Calculated properties

Within harmonic transition-state theory on RPBE//rev-vdW-DF2, the elementary step CH2C(O)CHC(O)O* + * → CHC(O)CHC(O)O* + H* on Rh(100) is found to have a log10 of the forward rate constant in s⁻¹ (200 °C) of 6.1, a log10 of the forward rate constant in s⁻¹ (300 °C) of 7.3, a log10 of the forward rate constant in s⁻¹ (400 °C) of 8.2 and a log10 of the backward rate constant in s⁻¹ (300 °C, per site at unit coverages) of 8.2.